First-principles data

Q: What does DD-r2SCAN give for Tc on Zr's site in monoclinic ZrO2 (P21/c) (net spin 2 μB at charge -3 and 1 μB at charge -4, in a metastable form at charge -3) (remark: one charge is never the lowest (negative U); the carrier changes its orbital on the way; one vibration describes it poorly; from an extrapolated curve; such barriers missed their lab check, and real ones can be far lower)?
A: The classical electron trapping barrier from configuration-coordinate potential energy curves, defect charge -3 before capture is 0.23 eV.

Task: estimate the r2SCAN result for N_i in ordered Hf0.5Zr0.5O2 (Pc) (spin-polarized, total moment 0 μB at charge state -1 and 1 μB at charge state -2) (remark: one charge is never the lowest (negative U); the host also self-traps holes; such barriers missed their lab check, and real ones can be far lower).
Answer: classical barrier to hole trapping by the defect in charge state -2, from configuration-coordinate curves 0.09 eV

Q: What does DD-r2SCAN give for interstitial H in CaF2 (Fm-3m) (net spin 1 μB at charge 0 and 0 μB at charge -1) (remark: one charge is never the lowest (negative U); such barriers missed their lab check, and real ones can be far lower)?
A: The classical electron trapping barrier from configuration-coordinate potential energy curves, defect charge 0 before capture is 0.72 eV and the Marcus-theory energy barrier to electron capture, initial charge 0 is 0.68 eV.

Task: estimate the HSE06 result for H_i in quartz-type GeO2 (spin-polarized, total moment 1 μB at charge state 0 and 0 μB at charge state -1) (remark: one charge is never the lowest (negative U); one vibration describes it poorly; from an extrapolated curve; such barriers missed their lab check, and real ones can be far lower).
Answer: classical barrier to hole trapping by the defect in charge state -1, from configuration-coordinate curves 1.09 eV

Task: estimate the HISS result for Zr_Al in alpha-Al2O3 (spin-polarized, total moment 1 μB at charge state 0 and 2 μB at charge state -1) (remark: such barriers missed their lab check, and real ones can be far lower).
Answer: classical electron trapping barrier from configuration-coordinate potential energy curves, defect charge 0 before capture 0.01 eV and Marcus-theory energy barrier to electron capture, initial charge 0 0.01 eV

Q: What does HISS give for Mg_Cu in cuprite Cu2O (spin-polarized, total moment 0 μB at charge state +1 and 1 μB at charge state 0) (remark: it has rearranged away from the named sites; from an extrapolated curve; such barriers missed their lab check, and real ones can be far lower)?
A: The classical electron trapping barrier from configuration-coordinate potential energy curves, defect charge +1 before capture is 0.38 eV.

Task: estimate the r2SCAN result for the S_O-V_O associate in monoclinic Ga2O3 (O sites: CN = 3 to Ga, d_avg = 1.91 Å, and CN = 3 to Ga, d_avg = 1.91 Å, M = 0 μB (q = +2), 1 μB (q = +1), metastable at q = +2) (remark: one charge is never the lowest (negative U); one vibration describes it poorly; from an extrapolated curve; such barriers missed their lab check, and real ones can be far lower).
Answer: classical electron trapping barrier from configuration-coordinate potential energy curves, defect charge +2 before capture 0.14 eV and Marcus-theory energy barrier to electron capture, initial charge +2 0.10 eV

Q: What does DD-r2SCAN give for Bi on Ge's site next to P on Ge's site in diamond-cubic Ge (Fd-3m) (net spin 1 μB at charge +1 and 0 μB at charge 0) (remark: one charge is never the lowest (negative U); it has rearranged away from the named sites; one vibration describes it poorly; from an extrapolated curve; such barriers missed their lab check, and real ones can be far lower)?
A: The classical electron trapping barrier from configuration-coordinate potential energy curves, defect charge +1 before capture is 0.02 eV, the Marcus-theory energy barrier to electron capture, initial charge +1 is 0.00 eV and the Marcus-theory energy barrier to hole capture, initial charge 0 is 0.04 eV.

Task: estimate the r2SCAN result for the Ge_Si-S_Si associate in Si (spin-polarized, total moment 1 μB at charge state +1 and 0 μB at charge state 0) (remark: such barriers missed their lab check, and real ones can be far lower).
Answer: classical electron trapping barrier from configuration-coordinate potential energy curves, defect charge +1 before capture 0.62 eV and Marcus-theory energy barrier to electron capture, initial charge +1 0.18 eV

Task: estimate the DD-r2SCAN result for the F_O-H_i associate in alpha-quartz SiO2 (spin-polarized, total moment 1 μB at charge state -1 and 0 μB at charge state -2) (remark: it has rearranged away from the named sites; one charge is never the lowest (negative U); the pair isn't bound at some charges; one vibration describes it poorly; such barriers missed their lab check, and real ones can be far lower).
Answer: classical electron trapping barrier from configuration-coordinate potential energy curves, defect charge -1 before capture 0.00 eV and Marcus-theory energy barrier to electron capture, initial charge -1 0.01 eV

Q: What does HSE06 give for the Mg_Si-V_Si associate in 4H-SiC (P63mc) (Si_k–Si_k site pair, M(q = +1) = 1 μ_B, M(q = 0) = 0 μ_B) (remark: the spin is unsure; may be a broken-symmetry spin state; the same atoms are lower as another defect; such barriers missed their lab check, and real ones can be far lower)?
A: The classical barrier to hole trapping by the defect in charge state 0, from configuration-coordinate curves is 0.00 eV and the Marcus-theory energy barrier to hole capture, initial charge 0 is 0.00 eV.

Task: estimate the r2SCAN result for O_i in aluminum nitride AlN (spin-polarized, total moment 1 μB at charge state +1 and 0 μB at charge state 0) (remark: the same atoms are lower as another defect; such barriers missed their lab check, and real ones can be far lower).
Answer: classical barrier to hole trapping by the defect in charge state 0, from configuration-coordinate curves 0.13 eV